The point defect Ag_Sc in ordered Sc0.125Al0.875N (Cm, No. 8) (ordered alloy) was studied in DFT (r2SCAN), where its Bader charge on Ag for defect charge state q = +2 equals 0.83 e, its Bader charge on Ag for defect charge state q = +1 equals 0.75 e, its Bader charge on Ag for defect charge state q = 0 equals 0.67 e and its Bader charge on Ag for defect charge state q = -2 equals 0.31 e. The point defect Ag_i in 3C-SiC (F-43m, No. 216) was studied in DFT (r2SCAN) (remark: this charge state isn't settled), where its Bader charge on Ag for defect charge state q = +2 equals -0.03 e. Within r²SCAN+rVV10, a top Ag atom (originally bonded to 4 Cl) carrying 1 NMe2 (the surface has 1 Cl fewer) on AgCl(100) (1.81 nm² cell) (remark: includes a rearrangement of the surface; the whole slab distorted, so it may not be the real surface) is found to have a Bader charge of the Ag atom of 0.48 e, a sum of the Bader charges of the ligands of -0.35 e, an outward movement of the Ag atom of -0.27 Å, a shortest Ag-surface bond distance, d_min of 2.42 Å and a number of bonds anchoring the silver atom to the surface that remain of 1. Within r²SCAN+rVV10, the point defect Ag_Sn in tetragonal SnO is found to have a Bader charge on Ag for defect charge state q = -1 of 0.44 e. The point defect Ag_i in monoclinic ZrO2 was studied in DFT (r2SCAN), where its Bader charge on Ag for defect charge state q = +3 equals 1.08 e, its Bader charge on Ag for defect charge state q = +2 equals 0.83 e, its Bader charge on Ag for defect charge state q = +1 equals 0.54 e and its Bader charge on Ag for defect charge state q = -1 equals -0.17 e. Within DFT (r2SCAN), the point defect Ag_Cd in zinc blende CdS (F-43m, No. 216) is found to have a Bader charge on Ag for defect charge state q = -1 of 0.41 e. Within DFT (r2SCAN), the point defect Ag_i in GaAs is found to have a Bader charge on Ag for defect charge state q = +1 of 0.19 e. The point defect Ag_Si in zinc blende Ge0.5Si0.5 was studied in DFT (r2SCAN), where its Bader charge on Ag for defect charge state q = 0 equals -0.23 e, its Bader charge on Ag for defect charge state q = -1 equals -0.28 e and its Bader charge on Ag for defect charge state q = -2 equals -0.31 e.